DFT results

According to r2SCAN+D3(BJ), 3R-moly disulfide (+1.2% [1-100]/[0001] shear strain) has a minimum optical phonon frequency ω_min at the Γ point (imaginary modes negative) of 288.8 cm-1. At the r2SCAN meta-GGA level, Zr3GeO8 (I-42m) (+2.25% [001]/[110] shear strain) shows a minimum optical phonon frequency ω_min at the Γ point (imaginary modes negative) of 133.6 cm-1, an ε_∞ (isotropic average) of 4.781 and a static refractive index n(0) averaged over directions of 2.187.